Computed values

The (010) facet of orthorhombic TiHfSi (Pnma) (9.1 Å film) was studied in LDA, where its density of states within about 0.2 eV of the Fermi level equals 1.012 states/eV per atom.

Within r2SCAN+D3(BJ)+SOC, tetragonal SnIn2Au4Sb (I4/mmm) (remark: doubtful) is found to have a density of states within about 0.2 eV of the Fermi level of 0.320 states/eV per atom.

Within r2SCAN+SOC, the (110) facet of tetragonal RuV8 (I4/mmm) (18.8 Å film) is found to have a density of states within about 0.2 eV of the Fermi level of 1.196 states/eV per atom.

monoclinic AlAu2Ca2 (C2/c) was studied in PBEsol, where its density of states within about 0.2 eV of the Fermi level equals 0.582 states/eV per atom.

Within r2SCAN, the (100) facet of tetragonal Pd2Pt2Ca2P3 (I-4m2) (4.1 Å film) is found to have a density of states within about 0.2 eV of the Fermi level of 0.482 states/eV per atom.

Within WC, a (10-11) thin film of Pt2B (about 10 Å thick) is found to have a density of states within about 0.2 eV of the Fermi level of 0.339 states/eV per atom.

Within r2SCAN, the (110) facet of tetragonal Au2PtMg3 (P4/mmm) (11.2 Å film) (remark: doubtful) is found to have a density of states within about 0.2 eV of the Fermi level of 0.329 states/eV per atom.

Within LDA+SOC, rhombohedral Ni3Pd (R-3m) is found to have a density of states within about 0.2 eV of the Fermi level of 1.722 states/eV per atom, a largest spin moment on one atom of 0.651 μB and a largest orbital moment on one atom, in size of 0.055 μB.

The (111) facet of cubic GaRh3 (Pm-3m) (13.1 Å film) was studied in PBEsol, where its density of states within about 0.2 eV of the Fermi level equals 1.300 states/eV per atom.

A (10-10) thin film of InAuZr (about 12 Å thick (on the ordered crystal's own axes)) was studied in HSE06, where its density of states within about 0.2 eV of the Fermi level equals 0.556 states/eV per atom.

hexagonal In3NiRh2Mg3 (P-62m) was studied in r2SCAN (remark: doubtful: the k-mesh, or the interpolation on it, may be too coarse), where its density of states within about 0.2 eV of the Fermi level equals 0.379 states/eV per atom.

Within OFR2, monoclinic Au4Ca3Ge2 (C2/m) is found to have a density of states within about 0.2 eV of the Fermi level of 0.440 states/eV per atom.

The (010) facet of orthorhombic Mo4Nb (Fmmm) (4.5 Å film) was studied in HSE06, where its density of states within about 0.2 eV of the Fermi level equals 0.697 states/eV per atom.

Within r2SCAN+rVV10, the (10-10) facet of hexagonal Ga3NiIr2Ti3 (P-62m) (12.3 Å film) is found to have a density of states within about 0.2 eV of the Fermi level of 0.641 states/eV per atom.

The (11-20) surface of Ti2GaN (R3m) (5.9 Å film) was studied in BEEF-vdW, where its density of states within about 0.2 eV of the Fermi level equals 0.743 states/eV per atom.

Within HSE06, the (110) facet of cubic InAgLaMg (F-43m) (10.3 Å film) (remark: doubtful) is found to have a density of states within about 0.2 eV of the Fermi level of 0.494 states/eV per atom.

Within HISS, the (010) facet of orthorhombic Ni5Ge (Cmmm) (15.5 Å film) (remark: doubtful: the cells may be in different spin or electronic states, so their differences needn't come from the stated change) is found to have a density of states within about 0.2 eV of the Fermi level of 0.237 states/eV per atom, a spin polarisation near the Fermi level of 16.01 % and a largest spin moment on one atom of 0.879 μB.

Within r2SCAN, the (111) surface of Sc6Al2O (Fm-3m) (5.1 Å film) is found to have a density of states within about 0.2 eV of the Fermi level of 1.216 states/eV per atom.

Within r2SCAN, a (11-20) thin film of Cu4ScP2 (about 8 Å thick (on the ordered crystal's own axes)) is found to have a density of states within about 0.2 eV of the Fermi level of 0.219 states/eV per atom.

Within LDA, the (010) facet of monoclinic Sc3AsTe (P21/m) (3.9 Å film) is found to have a density of states within about 0.2 eV of the Fermi level of 1.128 states/eV per atom.

Rh2In2Sn (P-3m1) was studied in HSE06, where its density of states within about 0.2 eV of the Fermi level equals 0.341 states/eV per atom.

Within PBEsol, the (10-10) facet of hexagonal AlNiYb (P-62m) (17.1 Å film) (remark: doubtful) is found to have a density of states within about 0.2 eV of the Fermi level of 1.595 states/eV per atom.

Within mBEEF, a (10-10) thin film of CuTi6Te2 (about 12 Å thick (on the ordered crystal's own axes)) (remark: doubtful: the cells may be in different spin or electronic states, so their differences needn't come from the stated change) is found to have a density of states within about 0.2 eV of the Fermi level of 1.340 states/eV per atom.

The (110) facet of tetragonal Mo4V5 (I4/mmm) (6.4 Å film) was studied in PBEsol, where its density of states within about 0.2 eV of the Fermi level equals 1.200 states/eV per atom.

The (001) facet of tetragonal Cr2V (I4/mmm) (12.9 Å film) was studied in PBEsol, where its density of states within about 0.2 eV of the Fermi level equals 0.661 states/eV per atom, its spin polarisation near the Fermi level equals 5.30 % and its largest spin moment on one atom equals 1.999 μB.

Within PBEsol, the (100) surface of Au3Ag8 (C2/m) (13.1 Å film) is found to have a density of states within about 0.2 eV of the Fermi level of 0.286 states/eV per atom.

Within HISS, the (10-10) surface of Pd7Cu4Ga (P-3m1) (7.3 Å film) (remark: doubtful) is found to have a density of states within about 0.2 eV of the Fermi level of 0.275 states/eV per atom.

Within LDA, tetragonal Cu2AgMg (I-4m2) is found to have a density of states within about 0.2 eV of the Fermi level of 0.299 states/eV per atom and a mean Fermi velocity of 11.41 10⁵ m/s.

tetragonal Nb2TiSi2 (P4/mbm) was studied in r2SCAN, where its density of states within about 0.2 eV of the Fermi level equals 0.254 states/eV per atom.

Within HSE06, a (100) thin film of Pd3W (about 9 Å thick ({0001} on the underlying hexagonal axes), with Pt for the outermost Pd) is found to have a density of states within about 0.2 eV of the Fermi level of 0.465 states/eV per atom.

Within r2SCAN+SOC, the (101) facet of tetragonal AlZr4As (P4/mcc) (6.3 Å film) is found to have a density of states within about 0.2 eV of the Fermi level of 0.958 states/eV per atom.

Within r2SCAN+SOC, the (110) facet of tetragonal Ti3Hf2CN4 (I4mm) (4.4 Å film) (remark: doubtful) is found to have a density of states within about 0.2 eV of the Fermi level of 0.419 states/eV per atom.